Calculated properties

aqueous Ti-O scission with OH⁻ as the etching species (Ti(OH)$_3$-OTi(OH)$_3$ cluster for TiO$_2$), hydrolytic pathway, 1 M etchant, 4 added explicit waters by LC-ωPBE-D3(BJ)/SMD//B3LYP-D4 (remark: this method missed its lab check; includes the metal's uptake of water; the metal may hold too few waters; forms with a further bridge, which can be much lower, were left out) → relative Gibbs energy of the pre-reactive complex (25 °C, separated reactants as zero) -43.7 kJ mol⁻¹, activation free energy ΔG‡ for breaking the Ti-O bond at 25 °C (referenced to infinitely separated reactants) -5.7 kJ mol⁻¹, ΔG of the product complex vs. separated reactants (25 °C) -15.1 kJ mol⁻¹
wet hydrolysis step breaking the Si–C bond of SiF$_3$–CH$_2$OH, a low-k film cluster model with or without prior plasma exposure, associative route in pure H₂O, 3 explicit waters in addition to the reactants by ωB97M-V/C-PCM//B3LYP-D4 (remark: this method missed its lab check) → relative Gibbs energy of the pre-reactive complex (25 °C, separated reactants as zero) 19.7 kJ mol⁻¹, G(TS1) − G(separated reactants) for Si–O bond formation with H transfer at 25 °C 51.8 kJ mol⁻¹, relative Gibbs energy of the intermediate adduct (25 °C, separated reactants taken as zero) 17.9 kJ mol⁻¹, ΔG of TS2 relative to the separated reactants (Si–O formation, Si–C cleavage and H transfer, 25 °C) 140.2 kJ mol⁻¹, ΔG of the product complex vs. separated reactants (25 °C) -87.0 kJ mol⁻¹
the aqueous cleavage of the Si-C bond of Si(OH)3-CH2SiH3 (a cluster model of SiC or SiCO) by HF2⁻, 3 further explicit waters, etchant at 1 mol/L, associative path by ωB97M-V/C-PCM//B3LYP-D4 (remark: this method missed its lab check) → relative Gibbs energy of the pre-reactive complex (25 °C, separated reactants as zero) 7.8 kJ mol⁻¹
aqueous cleavage of the Ti-N bond of Ti(NH2)3-NHTi(NH2)3 (a cluster model of a nitrogen-rich nitride of Ti) by acid hydrolysis with H3O⁺, hydrolytic pathway, 1 M etchant, 3 added explicit waters by PBE0-D3(BJ)/SMD//B3LYP-D4 (remark: this method missed its lab check; includes the metal's uptake of water; the metal may hold too few waters; forms with a further bridge, which can be much lower, were left out) → relative Gibbs energy of the pre-reactive complex (25 °C, separated reactants as zero) -485.7 kJ mol⁻¹, activation free energy ΔG‡ for breaking the Ti-N bond at 25 °C (referenced to infinitely separated reactants) -443.0 kJ mol⁻¹, ΔG of the product complex vs. separated reactants (25 °C) -486.0 kJ mol⁻¹
Si-H bond of Si(SiH$_3$)$_2$F-H, a model cluster for silicon, oxidized by aqueous peroxyacetic acid in the presence of HF, microsolvated by 3 additional waters, 1 M etchant with its components preassociated, oxidation via a stepwise route by ωB97M-V/C-PCM//B3LYP-D4 (remark: this method missed its lab check) → relative Gibbs energy of the pre-reactive complex (25 °C, separated reactants as zero) 23.9 kJ mol⁻¹, relative Gibbs energy of the intermediate adduct (25 °C, separated reactants taken as zero) 45.7 kJ mol⁻¹, ΔG‡_TS2 vs. infinitely separated reactants, H-O formation, Si-H and O-O scission, 2 H transfers, 25 °C 107.9 kJ mol⁻¹, ΔG of the product complex vs. separated reactants (25 °C) -421.1 kJ mol⁻¹
rupture of the Si–N bond of Si(OSiH$_3$)$_2$(NH$_2$)-NHSiH$_3$ (a model cluster for silicon oxynitride) by a water molecule with the aid of NH$_3$ in aqueous solution, 1 M etchant, 3 more waters treated explicitly, associative channel by ωB97M-V/C-PCM//B3LYP-D4 (remark: this method missed its lab check) → relative Gibbs energy of the pre-reactive complex (25 °C, separated reactants as zero) 32.7 kJ mol⁻¹, G(TS1) − G(separated reactants) for Si–O bond formation with H transfer at 25 °C 56.7 kJ mol⁻¹, Gibbs free energy of the first intermediate (adduct) relative to the separated reactants at 25 °C 47.5 kJ mol⁻¹, Gibbs free energy of the second transition state (H transfer) relative to the separated reactants at 25 °C 56.8 kJ mol⁻¹, Gibbs free energy of the second intermediate (adduct) relative to the separated reactants at 25 °C 4.8 kJ mol⁻¹, Gibbs free energy of the third intermediate (adduct) relative to the separated reactants at 25 °C 33.7 kJ mol⁻¹
Si-Ge bond oxidation in an aqueous medium with H$_2$O$_2$ as the oxidizing agent (SiGe represented by a SiH$_2$(GeH$_3$)-GeH$_3$ cluster), single-step oxidation, etchant concentration 1 mol L⁻¹, no added explicit H2O by LC-ωPBE-D3(BJ)/SMD//B3LYP-D4 (remark: this method missed its lab check) → relative Gibbs energy of the pre-reactive complex (25 °C, separated reactants as zero) 26.0 kJ mol⁻¹, G(TS) − G(separated reactants) at 25 °C for forming Si-O and Ge-O while breaking Si-Ge and O-O 179.6 kJ mol⁻¹, ΔG of the product complex vs. separated reactants (25 °C) -401.8 kJ mol⁻¹
Si-N bond-breaking reaction in wet etching of silicon nitride by aqueous HF plus H$_3$O⁺ (cluster model Si(OH)$_3$-NHSi(NH$_2$)$_3$), associative mechanism, 3 additional explicit waters, preformed etchant complex at 1 mol/L by PBE0-D3(BJ)/SMD//B3LYP-D4 (remark: this method missed its lab check) → relative Gibbs energy of the pre-reactive complex (25 °C, separated reactants as zero) -48.5 kJ mol⁻¹, Gibbs free energy of the first transition state (Si-F bond formation) relative to the separated reactants at 25 °C -19.0 kJ mol⁻¹, Gibbs free energy of the first intermediate (adduct) relative to the separated reactants at 25 °C -30.9 kJ mol⁻¹, Gibbs free energy of the second transition state (H transfer) relative to the separated reactants at 25 °C -6.5 kJ mol⁻¹, Gibbs free energy of the second intermediate (adduct) relative to the separated reactants at 25 °C -55.2 kJ mol⁻¹, ΔG(TS3, Si–N cleavage) vs. separated reactants at 25 °C -47.4 kJ mol⁻¹
breaking of the Y-O bond in a cluster model of Y$_2$O$_3$, Y(OH)F(H$_2$O)-OY(OH)$_2$(H$_2$O), on reaction with F⁻ in the aqueous phase, pathway with the entering group first bound to the metal, at 1 M etchant with 3 more explicit waters by r2SCAN-D4/SMD//B3LYP-D4 (remark: this method missed its lab check; includes the metal's uptake of water; the metal may hold too few waters; forms with a further bridge, which can be much lower, were left out) → relative Gibbs energy of the pre-reactive complex (25 °C, separated reactants as zero) -64.3 kJ mol⁻¹, Gibbs free energy of the first transition state (Y-F bond formation) relative to the separated reactants at 25 °C -42.8 kJ mol⁻¹
Ge-Ge bond oxidation by aqueous H$_2$SO$_5$ in wet etching of germanium (modeled as a GeH(GeH$_3$)$_2$-GeH$_3$ cluster), one-step oxidation mechanism, with 3 additional explicit waters, etchant as a preformed complex at 1 M by r2SCAN-D4/SMD//B3LYP-D4 (remark: this method missed its lab check) → relative Gibbs energy of the pre-reactive complex (25 °C, separated reactants as zero) 29.3 kJ mol⁻¹, ΔG$_{TS}$ relative to separated reactants, 2 Ge-O bond formations, Ge-Ge scission and O-O scission, 25 °C 83.2 kJ mol⁻¹, ΔG of the product complex vs. separated reactants (25 °C) -336.4 kJ mol⁻¹
breaking of the Ti-O bond in a cluster model of TiO$_2$, Ti(OH)$_3$-OTi(OH)$_3$, on reaction with F⁻ in the aqueous phase, pathway with the entering group first bound to the metal, at 1 M etchant with 6 more explicit waters by ωB97M-V/C-PCM//B3LYP-D4 (remark: this method missed its lab check; includes the metal's uptake of water; the metal may hold too few waters; forms with a further bridge, which can be much lower, were left out) → relative Gibbs energy of the pre-reactive complex (25 °C, separated reactants as zero) -5.7 kJ mol⁻¹, Gibbs free energy of the first transition state (Ti-F bond formation) relative to the separated reactants at 25 °C -7.3 kJ mol⁻¹, Gibbs free energy change from the separated reactants to the bond-intact intermediate bearing a new non-water ligand on the metal center at 25 °C -36.1 kJ mol⁻¹, ΔG of TS2 vs. separated reactants (Ti–O cleavage, 25 °C) 1.4 kJ mol⁻¹, ΔG of the product complex vs. separated reactants (25 °C) -6.6 kJ mol⁻¹
aqueous Si-Ge scission with HF$_2$⁻ as the etching species (Si(OH)$_3$-Ge(GeH$_3$)$_3$ cluster for SiGe), 1 M etchant, 3 more waters treated explicitly, associative channel by ωB97M-V/SMD//B3LYP-D4 (remark: this method missed its lab check) → relative Gibbs energy of the pre-reactive complex (25 °C, separated reactants as zero) 1.2 kJ mol⁻¹, Gibbs free energy of the first transition state (Si-F bond formation) relative to the separated reactants at 25 °C 50.7 kJ mol⁻¹, Gibbs free energy of the first intermediate (adduct) relative to the separated reactants at 25 °C 21.2 kJ mol⁻¹, ΔG of TS2 vs. separated reactants (Si–Ge cleavage, 25 °C) 25.7 kJ mol⁻¹, Gibbs free energy of the second intermediate (bond cleaved, new group on the central atom) relative to the separated reactants at 25 °C -10.0 kJ mol⁻¹, ΔG(TS3, 3 H transfers) vs. separated reactants at 25 °C 18.8 kJ mol⁻¹